DFT results

compound  space group  functional  result
monoclinic Na3Ca2RhO6  C2/m  r2SCAN  average Bader volume of Na 8.2 Å³; average Bader volume of Ca 11.4 Å³; average Bader volume of Rh 10.7 Å³; average Bader volume of O 15.3 Å³
SrZnUO5  C2/c  r2SCAN  average Bader volume of Sr 18.2 Å³; average Bader volume of Zn 11.4 Å³; average Bader volume of U 14.2 Å³; average Bader volume of O 16.0 Å³
LaPd8In2  C2/m  r2SCAN  average Bader volume of La 18.1 Å³; average Bader volume of Pd 17.6 Å³; average Bader volume of In 15.4 Å³
SrCdAsI  R-3m  r²SCAN+rVV10  average Bader volume of Sr 19.7 Å³; average Bader volume of Cd 22.2 Å³; average Bader volume of As 33.0 Å³; average Bader volume of I 53.2 Å³